Compound & Space group & Theory & Remark & ΔH$_f$ [eV/atom] \\
\hline
NiCoPt$_2$Ge$_2$ & P$\bar{4}$m2 & hybrid DFT (HSE06) & doubtful: it includes the strain energy of another functional's geometry & -0.32 \\
Mg$_3$S$_2$Se & R3m & hybrid DFT (HSE06) & - & -1.51 \\